Simulation summary

ζ-Fe2N-type ditungsten carbide, silicon on the carbon site, 1 out of 8 by SCAN+rVV10 (remark: doubtful: it includes the strain energy of another functional's geometry) → substitution energy 3.48 eV
MgAg₂Sn (P4/mmm), lead on the tin site, 1 out of 8 by DFT-HSE06 → substitution energy 0.25 eV
kesterite copper zinc germanium sulfide, rhodium on the germanium site, 1 out of 4 by DFT (LDA) (remark: doubtful: it includes the strain energy of another functional's geometry) → substitution energy 1.28 eV
ScGaAl (P6̄m2), tungsten on the scandium site, 1 out of 12 by DFT-HSE06 (remark: doubtful) → substitution energy 3.27 eV
strontium orthosilicate (Fddd), tin on the silicon site, 1 out of 6 by DFT-PBEsol → substitution energy 5.06 eV
Fe4Co2Pt5Ni5 (Amm2), Ag substituting for Pt (next to 2 Co, 4 Fe, 2 Ni and 4 Pt), 1 in 10 by vdW-DF2 (remark: doubtful: it includes the strain energy of another functional's geometry) → substitution energy 1.04 eV
Fe₆CoGe (P4/mmm), aluminum on the cobalt site, 1 out of 4 by DFT-PBEsol → substitution energy -0.91 eV
YSc₄GaN₆ (P2/m), oxygen on the nitrogen site (site 4 of 4), 1 out of 12 by SevenNet-l3i5+D3(BJ) (machine-learned potential) → substitution energy -2.95 eV
TaPtSSe₃ (P3m1), antimony on the selenium site (site 3 of 3), 1 out of 12 by MS1 (remark: doubtful: it includes the strain energy of another functional's geometry) → substitution energy 0.88 eV
La₂Cu₄AlSn₃ (C222), zinc on the tin site (4-fold site), 1 out of 9 by MACE-MPA-0 (machine-learned potential) → substitution energy 0.55 eV
rhombohedral perovskite lanthanum aluminate, arsenic on the oxygen site, 1 out of 24 by MACE-MPA-0 (machine-learned potential) → substitution energy 9.77 eV
ordered In₀.₂₅Ga₀.₇₅Te₀.₂₅Se₀.₇₅ (P3m1), iodine on the tellurium site, 1 out of 4 by vdW-DF3-opt1 (remark: doubtful: it includes the strain energy of another functional's geometry) → substitution energy 0.12 eV
Li₂Tl (Cmcm), silver on the thallium site, 1 out of 12 by DFT-r2SCAN → substitution energy 0.41 eV
Sc₄Hf₃TaN₈ (R3̄m), molybdenum on the hafnium site, 1 out of 6 by SOGGA (remark: doubtful: it includes the strain energy of another functional's geometry) → substitution energy 3.00 eV
B20 PtAl (P2₁3), tin on the platinum site, 1 out of 16 by DFT-PBEsol → substitution energy 3.55 eV
Mg₂CrMn₃S₈ (R3̄m), arsenic on the sulfur site (next to 1 Mg and 3 Mn), 1 out of 16 by DFT-PBEsol → substitution energy 1.28 eV
CaMnF₆ (P312), strontium on the calcium site, 1 out of 6 by vdW-DF (remark: doubtful: it includes the strain energy of another functional's geometry) → substitution energy -0.19 eV
In3GaAs3Sb (R3m), Ge substituting for Ga, 1 in 4 by DFT-r2SCAN (remark: doubtful) → substitution energy 1.17 eV
Sr₅O₄ (I4/m), barium on the strontium site (5-fold site), 1 out of 20 by DFT-PBEsol → substitution energy 0.49 eV
Co2Al5 (P63/mmc), Mo substituting for Al (next to 6 Al and 6 Co), 1 in 20 by r²SCAN+rVV10 → substitution energy 1.71 eV
ZrNbRu₂ (P4/mmm), molybdenum on the zirconium site, 1 out of 8 by PET-OMat-S (machine-learned potential) → substitution energy 1.43 eV
Pd₃Se₄ (R3̄m), tellurium on the selenium site (site 1 of 2), 1 out of 16 by MACE-MPA-0 (machine-learned potential) (remark: doubtful: it includes the strain energy of another functional's geometry) → substitution energy -0.14 eV
copper(I) tetracyanoborate (P4̄3m), aluminum on the nitrogen site, 1 out of 16 by DFT-PBEsol → substitution energy 4.83 eV
LiSr₃Ru₂O₉ (P3̄), calcium on the strontium site (site 1 of 2), 1 out of 9 by DFT-PBEsol (remark: doubtful: the cell's symmetry or starting geometry may have kept it from a lower structure) → substitution energy 0.46 eV